Simulation summary

1. Ta2CrRu (Fm-3m, #225), Mn replacing Ru, on 1 of 8 sublattice sites: TM D(E) averaged from about 0.4 eV below to about 0.4 eV above E_F 0.417 states/eV per atom
2. NbNi4Al5 (P4/mmm), (101) surface, 8.4 Å film: GGA-PBEsol D(E) averaged from about 0.2 eV below to about 0.2 eV above E_F 0.593 states/eV per atom